According to r²SCAN+rVV10, Cd1 Hg2 S4 Zn1 in P-42m, no. 111 has a bulk modulus of 67 GPa. At the DFT-r2SCAN level, Al1 Cu2 Ga1 S4 in I-4, no. 82 shows a shear modulus of 39 GPa and a Young's modulus of 101 GPa. At the HSE06, on the structure from r²SCAN, of the electrons alone, at long wavelengths level, calciborite (calcium metaborate) in Pccn, no. 56 shows a refractive index in HSE06 of 1.638 and a birefringence in HSE06 of 0.084. At the DFT-HSE06 level, Al4 O12 Ti3 in C2/m, no. 12 shows a magnetic moment of 0.0 μB/atom. According to r²SCAN+U+rVV10 with independent particles and r²SCAN+U+rVV10's gap, Cu1 Lu1 O3 in Pnma, no. 62 has a spread of the onset of absorption between polarisations of 0.05 eV and an electronic permittivity by independent particles of 11.03. At the DFT-r2SCAN level, Hf1 Mg4 N4 in R-3m, no. 166 shows a formation energy of -1.1 eV/atom. At the DFT-HSE06 level, S2 Te1 Y2 in P-3m1, no. 164 shows a calculated least direct gap of 2.90 eV and a calculated band gap with spin-orbit coupling of 2.31 eV. According to DFT-r2SCAN, Hg1 In5 Lu1 Zr1 in P4/mmm, no. 123 has a formation energy of -0.3 eV/atom. According to r²SCAN+rVV10, InGeS in P3m1 has a shear modulus of 17 GPa and a Young's modulus of 43 GPa. At the DFT-r2SCAN level, O12 Tb4 Ti3 in R-3, no. 148 shows a volume of 11 Å³/atom. According to G0W0@r²SCAN, Al1 Hf1 Zn2 in P4/mmm, no. 123 (start: r²SCAN) has a lifetime of electrons at 2 eV by G0W0 of 10.9 fs, an inelastic mean free path of electrons at 2 eV by G0W0 of 7.8 nm, a lifetime of holes at 2 eV by G0W0 of 6.1 fs, an inelastic mean free path of holes at 2 eV by G0W0 of 4.3 nm and an inelastic mean free path of electrons at 5 eV by G0W0 of 1.8 nm. At the DFT-r2SCAN level, Br1 Cl2 Rb1 Zn1 in Pnma, no. 62 shows a bulk modulus of 13 GPa. At the DFT-r2SCAN level, Dy1 Ga2 Sn14 in F-43m, no. 216 (remark: 4f moments left out) shows a magnetic moment of 0.0 μB/atom. At the r²SCANh level, Al1 As4 Cd1 Ga1 Si1 in Pc, no. 7 shows a volume of 23 Å³/atom. At the Boltzmann equation in PET-OMat, on a structure that the potential relaxed and DFT didn't level, Ni6 O7 in P-3m1, no. 164 (temperature: 300) shows a mean lattice thermal conductivity at 300 K by the Boltzmann equation in a learned potential of 19.44 W/(m K), a lattice thermal conductivity in its best direction at 300 K by the Boltzmann equation in a learned potential of 19.81 W/(m K), a lattice thermal conductivity in its worst direction at 300 K by the Boltzmann equation in a learned potential of 19.26 W/(m K), a ratio of the best direction's lattice thermal conductivity to the worst's at 300 K by the Boltzmann equation in a learned potential of 1.03, a mean lattice thermal conductivity with one isotope of each element at 300 K by the Boltzmann equation in a learned potential of 19.94 W/(m K) and a mean width of the phonons, as a share of their frequency, at 300 K by the Boltzmann equation in a learned potential of 1.98 %. According to DFT-r2SCAN, anti-bixbyite calcium nitride has a shear modulus of 36 GPa and a Young's modulus of 93 GPa. At the r²SCAN+rVV10 level, the (01-12) surface of AlGe8As in R3m (remark: may be polar) shows a surface energy of 1.3 J/m2. According to DFT-r2SCAN, CaNb5In4 in P4/mmm has a density of 7.41 g/cm³, an energy above competing phases of 94 meV/atom, a cohesive energy of 4.52 eV/atom and a states at Fermi level of 0.71 per eV per atom. At the DFT-r2SCAN level, Fe1 In1 in P4/mmm, no. 123 shows a bulk modulus of 103 GPa. At the DFT-r2SCAN level, Zr2Nb2In in P4/nmm shows a magnetic moment of 0.0 μB/atom. At the DFT-HSE06 level, Ag1 Au1 Cu1 Te6 Y3 in P1, no. 1 shows a formation energy of -1.1 eV/atom. At the DFT-r2SCAN level, B4 Hf2 Sn1 Ti1 in P-6m2, no. 187 shows a bulk modulus of 193 GPa. According to Boltzmann equation in r²SCAN, Cd2 O8 Te3 in P1, no. 1 has a mean width of the phonons, as a share of their frequency, at 300 K by the Boltzmann equation in r2SCAN of 8.83 %. According to DFT-r2SCAN, the (1 1 1) face of protoenstatite (magnesium metasilicate) has a surface energy of 1.4 J/m2. At the DFT-r2SCAN level, the (0 2 1) Al1 As1 Ge2 surface in Pmn21, no. 31 (remark: may be polar) shows a surface energy of 1.1 J/m2. According to rev-vdW-DF2, Nb11 Ta7 Te24 in Pm, no. 6 has a formation energy of -0.4 eV/atom. According to r²SCAN+rVV10, MgInGaTe2Se2 in R3m has a volume of 29 Å³/atom. At the DFT-r2SCAN level, the (10-10) face of niobium monosulfide (NbS) in P-6m2, no. 187 shows a surface energy of 1.2 J/m2. At the r²SCAN+U level, Ca5 Co2 O12 Sc2 in C2, no. 5 shows a free path beyond which half of the heat is carried at 300 K by the Boltzmann equation in r2SCAN+U of 31.1 nm and a share of the heat-carrying phonons' scattering that is by four-phonon collisions at 300 K by the Boltzmann equation in r2SCAN+U of 6.9 %. At the DFT-r2SCAN level, TaPt2 in Immm shows a magnetic moment of 0.0 μB/atom. At the r²SCAN+rVV10 level, Cd1 Cu2 Ga2 Hg3 Mg2 Te10 in C2, no. 5 shows a formation energy of -0.4 eV/atom. At the DFT-r2SCAN level, B2 C2 Y1 in P4/mbm, no. 127 shows a resistivity at 300 K of 17 μΩ cm.